formula; space group; functional; remark; energy of mixing ΔE_mix (reference states: IrBiSe and IrSbSe, both in space group P213) [meV atom⁻¹]
monoclinic BiIr2SbSe2; P2_1, monoclinic; LDA; doubtful: it includes the strain energy of another functional's geometry; 5.526